- Pt8CuAg3Ga4 (Immm): r2SCAN formation enthalpy -0.39 eV atom⁻¹
- MgMnC2O6 (R-3), Cu atom occupying a Mn lattice site (Cu_Mn), 1 in 4: WC (remark: doubtful: the moment doesn't fit the electron count, so bands are partly filled on this k-mesh) total spin magnetic moment of the cell 14.67 μB, maximum spin magnetic moment on a single atom 4.117 μB
- Sc2SiS (R-3m): r2SCAN a 3.747 angstrom, lattice parameter c 18.95 angstrom, theoretical density 3.244 g cm⁻³, ⟨dNN⟩ 2.677 angstrom, minimum distance between any two atoms 2.676 angstrom
- W3Mo5 (Pmm2), Nb atom occupying a Mo lattice site (Nb_Mo) (site 3 of 5), 1 in 20: r2SCAN D(E) averaged from about 0.4 eV below to about 0.4 eV above EF 0.504 states/eV per atom
- Ba2SeTe (Pmmn), (010) surface, 13.5 Å film: HSE06 ⟨dNN⟩ 3.341 angstrom, film thickness measured between the outermost atomic centers 10.52 angstrom, minimum distance between any two atoms 3.273 angstrom
- MoSeTe (P63mc): LDA me* 0.53 m_0
- RbTlAu2I4 (I222): optB88-vdW me* 0.76 m_0
- SrAgZn2In (Imm2): r2SCAN V/N 22.7 Å^3/atom
- Ba2MgSbO6 (Fm-3m), neutral O self-interstitial (O_i), 30-atom cell: HSE06 D(E) averaged from about 0.4 eV below to about 0.4 eV above EF 0.428 states/eV per atom
- CoAl6 (P-1): MACE-MPA-0 (machine-learned potential) V/N 15.2 Å^3/atom
- Mn5ZnGa4 (P4/mmm), Ge substituting for Ga (site 1 of 2), 12.5% Ge: LDA D(E) averaged from about 0.4 eV below to about 0.4 eV above EF 0.669 states/eV per atom, near-EF spin polarization -25.17 %, total spin magnetic moment of the cell 23.16 μB, maximum spin magnetic moment on a single atom 2.395 μB
- RhPd8 (I4/mmm), neutral H interstitial defect (H_i), 27-atom cell: r2SCAN D(E) averaged from about 0.4 eV below to about 0.4 eV above EF 1.651 states/eV per atom
- PtNi2Si3 (R3m): r²SCAN+rVV10 D(E) averaged from about 0.2 eV below to about 0.2 eV above EF 0.399 states/eV per atom
- Nb2W5Mo5 (C2/m), Re atom occupying a W lattice site (Re_W) (next to 3 Mo, 2 Nb and 3 W), 20% Re: HSE06 D(E) averaged from about 0.4 eV below to about 0.4 eV above EF 0.364 states/eV per atom
- Zr4NiGa (I422): MACE-MPA-0 (machine-learned potential) formation enthalpy -0.37 eV atom⁻¹
- La4N2SSe2 (C2/m), (010)-oriented surface, 4.0 Å film: HSE06 calculated Eg 2.19 eV